Calculations on Pt5S4 (space group No. 14) with r²SCAN yield an average DOS within approximately ±0.4 eV of the Fermi level of 0.292 states/eV per atom.
Calculations on PbSi5C3Ge3 (space group No. 156) (+2.25% [1-100] uniaxial strain, lateral dimensions fixed) with PBEsol yield an average DOS within approximately ±0.4 eV of the Fermi level of 0.109 states/eV per atom, an E_strain of 4.301 meV/atom and a σ (uniaxial, tension positive) of 3.661 GPa.
Calculations on MgCo6P4 (space group No. 187) (in the MgRh6P4 lattice) with PBEsol yield an average DOS within approximately ±0.4 eV of the Fermi level of 0.795 states/eV per atom, a spin polarisation in the vicinity of the Fermi level of -6.61 % and a maximum site-projected spin moment of 0.266 μ_B.
Calculations on Zr5AsPTe4 (space group No. 160) (biaxially strained by +2% in the (0001) plane) with LDA yield an average DOS within approximately ±0.4 eV of the Fermi level of 0.379 states/eV per atom.
With PW91, we obtain for Lu2CoGa8 (space group No. 123) an average DOS within approximately ±0.4 eV of the Fermi level of 0.353 states/eV per atom.
With PBE, we obtain for Co3Ir2Si10 (space group No. 166) an average DOS within approximately ±0.4 eV of the Fermi level of 0.339 states/eV per atom.
Calculations on NbZr3O8 (space group No. 25) with r²SCAN+D3(BJ) (remark: doubtful) yield an average DOS within approximately ±0.4 eV of the Fermi level of 0.294 states/eV per atom.
With r²SCAN, we obtain for BaScIr6Si4 (space group No. 191) (remark: doubtful) an average DOS within approximately ±0.4 eV of the Fermi level of 0.315 states/eV per atom.
Calculations on Ba2YTi3O8 (space group No. 123) ([001]–[100] shear strain: +4.5%) with RPBE yield an average DOS within approximately ±0.4 eV of the Fermi level of 0.321 states/eV per atom.
With LDA, we obtain for Lu4PdGe8 (space group No. 25) (at 10 gigapascals) an average DOS within approximately ±0.4 eV of the Fermi level of 0.320 states/eV per atom.
Calculations on ScRh6C2Se2 (space group Pm) (+3% biaxial strain in the (010) plane, other dimensions held) with PBE yield an average DOS within approximately ±0.4 eV of the Fermi level of 0.631 states/eV per atom.
Calculations on Li8WO6 (space group No. 148) (biaxially strained by -3% in the (0001) plane) with PBEsol (remark: doubtful) yield an average DOS within approximately ±0.4 eV of the Fermi level of 0.427 states/eV per atom.